First-principles data

Calculations on surface decomposition of SiClOH* to SiOH* + Cl* on the Si termination of tetragonal-phase WSi₂(112) with RPBE//rev-vdW-DF2 yield an Ea from the adsorbed reactant of 0.37 eV. Calculations on the reaction O-H* + Ti(NMe2)4 → O-Ti(NMe2)3* + HNMe2 (Ti(NMe2)4 = tetrakis(dimethylamido)titanium) at a full inhibitor layer of acetic acid (bound by AcOH + OH* → C2H3O2* + H2O; 3.4 per nm²), less one molecule per cell, on amorphous SiO₂ with 4.1 OH/nm² (in-plane cell area 1.45 nm²) with HSE06-D3(BJ)//r²SCAN+rVV10 (remark: not checked against measurements; from a constrained structure, not a true saddle; one patch of a glass that a learned potential made; the slab has a lower form) yield a transition-state energy relative to the separated reactants of -0.70 eV, an activation barrier from the adsorbed state of 0.16 eV and a TS energy on the inhibited surface relative to that on the uninhibited surface, each at its best site of 0.64 eV. With PBEsol on r²SCAN+rVV10 geometries, we obtain for rutile TiO2 with 2 Ga for Ti and 1 W for Ti in 8 formula units (lowest arrangement found, stress-free, space group C2, the ideal rutile cell's axes a ≤ b) (remark: not checked against measurements) a mean Born dynamical charge of titanium in the a direction of 5.70 e, a ⟨Z*bb⟩ of Ti of 5.70 e, a mean titanium Born dynamical charge along c of 6.68 e, a mean Born dynamical charge of tungsten in the a direction of 7.56 e, a ⟨Z*bb⟩ of W of 7.56 e and a mean tungsten Born dynamical charge along c of 9.15 e. With transition-state theory on HSE06-D3(BJ)//r²SCAN+rVV10, we obtain for the reaction O-H* + Ru(EtCp)2 → O-Ru(EtCp)* + EtCpH (Ru(EtCp)2 = bis(ethylcyclopentadienyl)ruthenium) at a full inhibitor layer of bis(dimethylamino)dimethylsilane (bound by SiMe2(NMe2)2 + H* → SiC4H12N* + C2H7N; 1.7 per nm²) on amorphous HfO2 with 6.7 OH per nm² (1.19 nm² cell, gas at 10 Pa) (remark: not checked against measurements; a surface atom is drawn up, over an unknown barrier; an unconfirmed saddle; one patch of a glass that a learned potential made; the separated products may be too high; with estimated vibrations) a log10 of net reaction events per site per second at 150 °C, disregarding competing reactions of -40.1, a log10 of net reaction events per site per second at 250 °C, disregarding competing reactions of -32.8 and a log10 of net reaction events per site per second at 350 °C, disregarding competing reactions of -27.8. With optB88-vdW//rev-vdW-DF2, we obtain for the reaction Si2* → 2 Si* on Si-terminated tetragonal MoSi2(112) (remark: the same calculation in rev-vdW-DF2 missed its lab check; the surface itself rearranges; the saddle has no imaginary mode on a rigid slab) an Ea from the adsorbed reactant of 0.27 eV. Calculations on an ordered monolayer of the phosphonic acid C12H11O3P (R-PO(OH)2 → RPO3H* + ½ H2, R = biphenyl-4-yl) on bare Ru(0001) (3.17 molecules per nm², 1 per cell) with rev-vdW-DF2 (remark: this kind of calculation missed its lab check; such changes were mostly too negative) yield a change in work function after coating (Δφ) of -1.53 eV. With optB86b-vdW on r²SCAN geometries, we obtain for Mg_{Ta} in TaSi₂ (space group P6₂22) (chemical potentials bounded by the elemental phases or spontaneous vacancy formation, competing compounds not considered) (remark: not checked against measurements) a Mg impurity formation energy in the Ta-rich limit, referenced to bulk Mg of 2.49 eV and a Mg impurity formation energy in the Si-rich limit, referenced to bulk Mg of 1.13 eV. With r²SCAN-D4/SMD//B3LYP-D4, we obtain for P–O bond cleavage in PO(OH)₂-OPO(OH)₂ (a cluster model of phosphosilicate glass) by HF₂⁻ in aqueous solution (explicit solvation by 3 further H2O, 1 mol dm⁻³ etchant, by an associative mechanism) (remark: this method missed its lab check) a free energy of the pre-reaction complex with respect to the isolated reactants at 25 °C of -67.9 kJ/mol, a Gibbs free energy of the first transition state (P-F bond formation and H transfer) relative to the separated reactants at 25 °C of 23.7 kJ/mol, a Gibbs free energy of the first intermediate (adduct) relative to the separated reactants at 25 °C of 1.3 kJ/mol, a ΔG(separated reactants → adduct Int2) at 25 °C of -21.1 kJ/mol, a relative Gibbs energy of transition state 3 (P-O cleavage and 3 H transfers, separated reactants = 0, 25 °C) of -11.6 kJ/mol and a ΔG(separated reactants → product complex) at 25 °C of -90.0 kJ/mol. With rev-vdW-DF2//r²SCAN+rVV10, we obtain for the reaction Hf(NMe2)4 → C8H23HfN4* + H* (by C-H scission, on the surface's metal atoms; Hf(NMe2)4 = tetrakis(dimethylamido)hafnium) on W(110) with a (2×1) overlayer of 0.5 ML O in threefold hollow sites (in-plane cell area 1.13 nm²) (remark: not checked against measurements) a reaction energy from the separated reactants to the adsorbed products of -2.18 eV. Calculations on an O atom (bonded to 1 In, 1 Ga and 1 Zn; to 2 In, 1 Ga and 1 Zn without the defect; 2.39 Å from the defect) at an O vacancy (charge +2; the missing O was bonded to 1 In, 1 Ga and 2 Zn; nearest metals Zn at 2.0 Å, Ga at 2.1 Å, Zn at 2.1 Å, In at 2.9 Å and Zn at 3.1 Å) in a-InGaZnO₄ at a low density of 4.75 g/cm³ with HSE06 on r²SCAN geometries (remark: such values missed their lab check; a learned potential made the glass) yield a ¹⁷O C_Q of 5.66 MHz. Calculations on the reaction of aqueous OH⁻ with Si(SiH₃)₃-F (a cluster model of Si after halogen etching) that breaks the Si-F bond (1 further explicit water, etchant at 1 mol/L, associative path) with PBE0-D3(BJ)/SMD//B3LYP-D4 (remark: this method missed its lab check; rough, as its top isn't a saddle; with so few waters the separated reactants lie too high, so the etchant seems too reactive) yield a ΔG‡(25 °C, largest rise from reactants or any earlier minimum) of 33.1 kJ/mol and a common logarithm of the transition-state theory (TST) rate per bond per second in 1 molar etchant at 25 °C of 7.0. Calculations on the aqueous conversion of [Ce(NH3)(OH)(H2O)7]³⁺ (capped square antiprismatic, singlet) to [Ce(NH3)(OH)(H2O)6]³⁺ (square antiprismatic, singlet) (balanced by liquid water) with ωB97M-V/SMD//B3LYP-D4 with no outer waters (remark: not checked against measurements) yield a change in standard Gibbs free energy at 25 °C of -10.2 kJ/mol. Calculations on NH₂OH-induced Si-O bond rupture in the SiF₃-OSi(OH)₃ cluster model of SiO₂ in aqueous media with the reagent's O as the donor atom (1 M etchant, 3 more waters treated explicitly, associative channel, distinct from the lowest-lying path found) with r²SCAN-D4/SMD//B3LYP-D4 (remark: this method missed its lab check) yield a ΔG‡(25 °C, largest rise from reactants or any earlier minimum) of 51.3 kJ/mol. Calculations on the reaction Ge-O + H2 → Ge-H + H-O of one molecule with one Ge-O bond in amorphous GeO2 (at one 1.74 Å bond picked as typical, with the attacked Ge bonded to 4 O, and the leaving O to 2 Ge at an angle of 126° to the bond) with r²SCAN+rVV10 (remark: a learned potential made the glass) yield a zero-point energy correction to the pre-reaction complex energy (relative to the free gas and the empty glass) of 0.07 eV. Calculations on the gas-phase dissociative electron attachment e⁻ + AlMe3(CO) → AlMe3⁻ + CO with r²SCAN-D4//ωB97X-D3(BJ) (remark: not checked against measurements) yield a minimum energy thermochemically required for the reaction at 0 K of 0.32 eV. With DFT-r2SCAN, we obtain for 1.5×10²¹ cm⁻³ Te-doped Si₃Ge (P-4m2 host, Ge-site dopant fraction 12.5%) (neutral dopants arranged periodically in an ordered alloy, fixed undoped r2SCAN cell, without spin-orbit interaction) (remark: not checked against measurements) a ΔEV on doping (host-core aligned) of -0.177 eV, a Bloch character retained by the valence band edge of 95 %, a fraction of the valence band edge state on tellurium of 5.3 %, a shift of the conduction band minimum on doping, referenced to the host atomic cores of -0.530 eV, a spectral weight retained by the conduction band edge of 79 % and a projection of the CBM state onto Te of 11 %. With DFT-r2SCAN, we obtain for an O atom (bonded to 3 In and 1 Ga; 3.89 Å from the defect) at interstitial H (charge +1; as a hydroxyl; nearest metals Ga at 2.3 Å, Ga at 2.3 Å, Zn at 2.4 Å, Zn at 2.5 Å and In at 2.6 Å) in non-crystalline In–Ga–Zn oxide with [In]:[Ga]:[Zn] = 2:2:1 (remark: such values missed their lab check; a learned potential made the glass; includes a lasting rearrangement of the glass) a ¹⁷O C_Q of -2.55 MHz and an EFG asymmetry parameter η of 0.43. With PBEsol on r²SCAN+rVV10 geometries, we obtain for a Pca2_1 ZrO₂ (011) slab in vacuum (3 cation layers) (polar axis along c, clean surfaces, labeled by the as-cut polarization) (remark: not checked against measurements) an energy of the parent bulk crystal relative to the bulk monoclinic (P21/c) phase of 52.3 meV per cation. With r²SCAN+rVV10 on rescaled rev-vdW-DF2 geometries, we obtain for As_Sc in Al₃Sc(111) (Al/Sc-terminated, site depth 2.6 Å) (structural relaxation displaces arsenic from the site) (remark: the same calculation in rev-vdW-DF2 missed its lab check on pure metals) a formation energy of substitutional As at the Sc site relative to AsH₃(g) − 3/2 H₂(g) and Sc(s) of 1.94 eV and a seg. energy (ref. like site at depth 4.9 Å, negative favors this site) of -0.74 eV. With optB86b-vdW, we obtain for a parallel bilayer of BN sliding from Ab Bc to Ab Ca stacking (under a vertical pressure of 4 GPa, sites lettered from the bottom, anions in capitals) (remark: not checked against measurements; sensitive to the choice of valence shells) a shear domain wall energy (Frenkel-Kontorova model) of 1.042 eV/nm, a formation energy of a tensile domain wall within the FK model of 1.669 eV/nm and a tensile domain wall width (Frenkel-Kontorova model) of 7.48 nm. Calculations on polar orthorhombic (Pca21) HfO2 with uncompensated vacancies on 1.56% of the O sites ((001) film at +2% biaxial strain, Hf32O63 cell, uniform polarization reversal with oxygen crossing the cation planes, through Pbcm) with DFT (LDA) (remark: not checked against measurements) yield a switching barrier Eb of 142.1 meV per formula unit, a ΔE between final and initial polarization states, E_final − E_initial, with dopants kept on their original sites of 0.0 meV per formula unit and a spontaneous polarisation along c, taken as half the switched charge of 67.5 μC/cm². With LAK on r²SCAN geometries, we obtain for an O atom (bonded to 2 In and 2 Ga; 3.37 Å from the defect) at an O vacancy holding one H (charge -1; as H on metal; the missing O was bonded to 3 Ga; nearest metals Ga at 1.6 Å, In at 1.8 Å, Ga at 2.1 Å, Ga at 3.1 Å and Ga at 3.4 Å) in indium gallium oxide (amorphous, 1 In per 5 Ga) (remark: such values missed their lab check; a learned potential made the glass; metals trap two of the electrons, and in HSE06 such forms are almost never as stable as charge +1) a ¹⁷O C_Q of 1.71 MHz. Calculations on tetrakis(dimethylamido)hafnium adsorbed on a full inhibitor layer of benzotriazole (bound by benzotriazole + NH2* → C6H4N3* + NH3; 3.4 per nm²) on a-Si₃N₄ with an areal density of 4.3 per nm² for NH₂ and 4.3 per nm² for NH (in-plane cell area 1.16 nm²) with HSE06-D3(BJ)//r²SCAN+rVV10 (remark: not checked against measurements; one patch of a glass that a learned potential made; the slab has a lower form) yield an adsorption energy for molecular (undissociated) adsorption, negative if favourable of -0.75 eV. With r²SCAN+rVV10//rev-vdW-DF2, we obtain for the decomposition of surface-bound H₂ to 2 surface-bound hydrogen atoms on Rh(111) already carrying 7.0 Cl per nm² (slab cell with a surface area of 1.01 nm²) (remark: the same calculation in rev-vdW-DF2 missed its lab check on clean surfaces' barriers; the slab's lower magnetic state isn't used; it binds differently on the clean surface) a transition-state destabilisation relative to the clean surface, both energies referenced to the gas (positive = less stable) of 0.70 eV. With DFT-r2SCAN, we obtain for SiC (space group P6₃mc) (polytype 4H, unconfined compression, loading axis [0001]) (remark: past the first instability in r2SCAN) an interatomic distance of the most elongated Si-C neighbor pair at 24% strain in compression of 1.886 Å, an interatomic distance of the most elongated Si-C neighbor pair at 26% strain in compression of 1.907 Å, an interatomic distance of the most elongated Si-C neighbor pair at 28% strain in compression of 1.933 Å and an interatomic distance of the most elongated Si-C neighbor pair at 30% strain in compression of 1.964 Å. Calculations on pseudomorphic Rh/Nb(100) (coverage of 1 monolayer) with r²SCAN+rVV10 yield a Φ of 4.29 eV, a minimum first-layer–substrate Nb distance of 2.62 Å, a net atomic charge from Bader analysis, per first-layer atom of -0.95 e, an abs(ms) per atom in the topmost layer, Hirshfeld partitioning of 0.00 Bohr magnetons and a d-band center of the topmost atomic layer (EF = 0) of -1.94 eV. Calculations on an isolated neutral O–F atom pair (lowest potential curve found, separated-atom asymptote set to zero) with scalar-relativistic MP2 (remark: not checked against measurements) yield an E_int at R = 0.8 Å of 22.95 eV, an E_int at R = 0.9 Å of 9.832 eV, an E_int at R = 1 Å of 3.089 eV, an E_int at R = 1.1 Å of -0.235 eV and an E_int at R = 1.2 Å of -1.720 eV. Calculations on oxygen vacancy in amorphous gallium–zinc oxide (Ga:Zn atomic ratio 2:1) (realization no. 8 of the 168-atom cell, electron chemical potential at the CBM, atomic reference ½O₂) with DD-PBE0 (remark: a learned potential made the glass; not checked against measurements; corrected for the glass's own relaxation) yield a site-minimum formation energy, charge +2 of 4.81 eV. With harmonic transition-state theory on rev-vdW-DF2, we obtain for the reaction TiCl4* + SiH3* → TiCl3* + SiH3Cl* on Si-terminated C54-TiSi2(111) (remark: this method missed its lab check on barriers; a pose with a barely broken bond is lower; further bonds break past the saddle) a base-10 logarithm of the per-site reverse rate constant in s⁻¹ at 300 °C and unit coverages of 9.5. Calculations on Ruᵢ in zinc blende GaAs (ground-state structure at each charge state q) with DFT-r2SCAN yield a relaxation volume in charge state +1 with the Fermi level at the valence band maximum of 7.8 Å3, a defect relaxation volume in charge state +1 at EF = E_CBM of 25.6 Å3, a minimum dE_f/dε over defect orientations for biaxial tensile strain in the (001) plane, q = +1, EF at the VBM of -76 meV/%, a max. slope of formation energy vs. (001) biaxial tensile strain across orientational variants of the defect, q = +1, EF = VBM of 30 meV/%, a strain derivative of the defect formation energy for uniaxial stress along [110] (tensile strain positive), charge state +1, EF at the VBM, minimum over defect orientations of -37 meV/% and a max ∂E_form/∂ε for [110] uniaxial stress, tension positive, maximum taken over orientations, charge state q = +1, εF = VBM of 15 meV/%. Calculations on a freestanding (100)-oriented antipolar Pbca Hf₀.₅Zr₀.₅O₂ thin film with a thickness of 6 cation layers (indices defined for lattice constants 10.0, 5.2, 5.1 Å, hafnium and zirconium occupying alternate planes, double-sided adsorption with 2 H₂O per side in a 27 Å² cell) with one-shot HSE06 on r²SCAN+rVV10 orbitals and geometries (remark: the same calculation in r2SCAN+rVV10 missed its lab check) yield a surface energy γ (mean of both faces, relative to the crystal and free H2O at 0 K) of -0.03 J m⁻² and an adsorption energy per H₂O relative to the bare film (negative if favorable) of -1.558 eV. With harmonic transition-state theory on rev-vdW-DF2, we obtain for C₂H₅ transfer from adsorbed Al(Me-amd)(C₂H₅) to the Al/Ir-terminated IrAl(110) surface to form adsorbed Al(Me-amd) (Me-amd: N,N'-dimethylacetamidinate) (remark: this method missed its lab check on barriers; an earlier saddle may be higher) a log10 k_fwd (s⁻¹) at 200 °C of 10.4, a log10 k_fwd (s⁻¹) at 300 °C of 11.2, a log10 k_fwd (s⁻¹) at 400 °C of 11.7 and a base-10 logarithm of the per-site reverse rate constant in s⁻¹ at 300 °C and unit coverages of 6.1.